Computed values

r2SCAN run on monoclinic Cs2Cu3SnF12 (P2_1/c) finished: hole eff. mass (a direction) = 6.8 mₑ